Computed values

According to r²SCAN, BaSrAu2P2 (I-4m2) has a cell length a of 4.407 Å, a lattice parameter c of 15.14 Å, a ρ_calc of 7.688 g/cm3, an average distance from each atom to its closest neighbor of 2.722 Å and an average distance from P to its 3 nearest neighbors of 2.456 Å. According to GGA-PBEsol, La12PdAuIn4 (P-62m) has a mean density of states in a window of roughly ±0.4 eV centred on EF of 1.197 states/eV per atom, an isotropic shear modulus μ (Hill approximation) of 17.56 GPa, a modulus of elasticity (Hill average) of 46.41 GPa, an elastic stiffness coefficient c11 of 69.41 GPa, an elastic stiffness coefficient c12 of 34.96 GPa and an elastic stiffness coefficient c13 of 34.61 GPa. According to r²SCAN, the (101) Zr4CuGa surface (P4/mcc) (film thickness 4.1 Å) has a mean density of states in a window of roughly ±0.2 eV centred on EF of 1.147 states/eV per atom. According to GGA-PBEsol, Ba-site Pb in BaTeS3 (Pnma) (1 out of 8) has a substitution energy of 3.96 eV. According to DFT-LDA, a neutral Ga-on-Te antisite in ZnInGaSe3Te (P1) (35 atoms per supercell) (remark: doubtful: the moment doesn't fit the electron count, so bands are partly filled on this k-mesh) has a total spin moment ms of the cell of 0.894 Bohr magnetons and a max. atomic spin moment ms of 0.267 Bohr magnetons. At the r²SCAN+D3(BJ) level, a 2D form of TiNbSe (P4/nmm) (N = 2 layers) shows an average distance from each atom to its closest neighbor of 2.649 Å, a geometric thickness (center to center of the outermost atoms) of 16.82 Å and an average interlayer distance d of 9.770 Å. At the HSE level, Ge-site As (site 3 of 3) in ordered RhGe0.75Si0.25 (Pm) (1 out of 12) shows a substitution energy of -0.15 eV. At the r²SCAN level, Cu2CoCrO4 (C2/m) shows a max. atomic spin moment ms of 2.512 Bohr magnetons. According to r²SCAN, the (010) In2AlNP2 surface (Imm2) (film thickness 7.9 Å) has an ionisation energy of 4.61 eV. At the GGA-PBEsol level, TaNbGe (Pnma) shows a θD from the mean sound velocity of 389.4 K. At the WC level, the (110) MnPd8 surface (I4/mmm) (film thickness 11.6 Å) (remark: doubtful: it includes the strain energy of another functional's geometry) shows a specific surface energy of 1.88 J/m². According to MACE-MPA-0 (machine-learned potential), a neutral vacant Ga site (site 4 of 7) in Ga7NP2As4 (P1) (28-atom cell, μi = μi(pure element)) has a formation energy of 2.60 eV. At the vdW-DF-cx level, Ti2AlC MAX phase (P63/mmc) shows a mean density of states in a window of roughly ±0.4 eV centred on EF of 0.400 states/eV per atom. According to GGA-PBEsol, Sc-site Ir in discandium carbide (P-3m1) (1 out of 18) has a substitution energy of 0.47 eV. According to r²SCAN, F-site O (7-fold site) in SrAg6F8 (R-3) (1 out of 24) has a cell length a of 9.426 Å, a lattice parameter c of 9.062 Å, an average distance from the dopant site to its 7 nearest neighbors of 2.511 Å and a volume change per atom of -0.845 %. At the r²SCAN level, K2Rh2Se3S (Cm) shows a bulk modulus of 62 GPa. At the PBEsol+DMFT level, Ag substituting for Co in Co2FeAl (Fm-3m) (25% Ag) shows a largest long-lived d-shell local moment in the paramagnetic state of 2.520 Bohr magnetons and a maximum equal-time d-shell moment of 2.728 Bohr magnetons. At the r²SCAN50 level, In-site Tl (site 1 of 2) in In2Ga3Al2P7 (R3m) (Tl doping level: 16.7%) shows a calculated largest spacing between adjacent energy levels near the Fermi level of 3.825 eV and a calculated energy gap between occupied and unoccupied states of 3.825 eV. At the r²SCAN+D3(BJ) level, TaSn4S5Se5 (Cm) shows a heat of formation of -0.60 eV atom⁻¹. At the TM level, In-site Nb (10-fold site) in tetragonal indium(II) telluride (I4/mcm) (1 out of 16) (remark: doubtful: it includes the strain energy of another functional's geometry) shows a substitution energy of 2.19 eV. At the r²SCAN level, Hf3TiGa2Si4 (Cm) shows an average distance from Hf to its 8 nearest neighbors of 2.780 Å and an average distance from Ti to its 8 nearest neighbors of 2.754 Å. At the r²SCAN+D3(BJ)-ATM level, Ca-site Lu in calcium wolframate (C2/c) (1 out of 4) (remark: doubtful: differences from other cells or methods may come from unequal k-meshes, smearings or other settings) shows a max. atomic spin moment ms of 0.388 Bohr magnetons. At the GGA-PBEsol level, Sc2Fe3Ir (R-3m) shows a mean density of states in a window of roughly ±0.4 eV centred on EF of 0.911 states/eV per atom, a spin polarization around the Fermi energy of -12.53 % and a max. atomic spin moment ms of 1.805 Bohr magnetons. According to TPSSh, Br substituting for I in IrTe6I3 (R-3c) (1 in 12) has a calculated largest spacing between adjacent energy levels near the Fermi level of 1.486 eV and a calculated energy gap between occupied and unoccupied states of 1.486 eV. At the GGA-PBEsol level, a neutral Cr vacancy in Ta6CrAlC4 (P-6m2) (48-atom cell) shows a mean density of states in a window of roughly ±0.4 eV centred on EF of 0.361 states/eV per atom, a spin polarization around the Fermi energy of -3.14 %, a total spin moment ms of the cell of 1.608 Bohr magnetons and a max. atomic spin moment ms of 0.593 Bohr magnetons. According to WC, ordered Ga0.625Al0.375As (R3m) has a calculated largest spacing between adjacent energy levels near the Fermi level of 0.790 eV and a calculated energy gap between occupied and unoccupied states of 0.790 eV. According to r²SCAN, Au13Cu2 (P-1) (remark: doubtful) has a mean density of states in a window of roughly ±0.4 eV centred on EF of 0.247 states/eV per atom. According to HISS, a neutral Pt-on-Hf antisite (site 1 of 2) in a sheet of Hf3PtS8 (36 atoms per supercell) has an ionisation energy of 7.25 eV. According to HSE, a neutral vacant Pd site in Sc5Pd2As (Fmmm) (32-atom cell, μi = μi(pure element)) (remark: doubtful: it includes the strain energy of another functional's geometry) has a formation energy of 2.82 eV. At the r²SCAN level, Cd-site Ga in Pb3CdS2Te2 (Pm) (1 out of 4) shows a cell length a of 7.541 Å, a unit cell dimension b of 4.399 Å, a lattice parameter c of 7.579 Å, an average distance from the dopant site to its 3 nearest neighbors of 2.647 Å and a volume change per atom of 1.457 %. At the GGA-PBEsol level, the (10-10) surface of LiSnS2 (R-3m) (6.5 Å film) shows a vacuum work function of 4.61 eV. At the r²SCAN+SOC level, the (11-20) Ta2NbWC2 surface (P3m1) (film thickness 6.2 Å) shows a vacuum work function of 3.65 eV.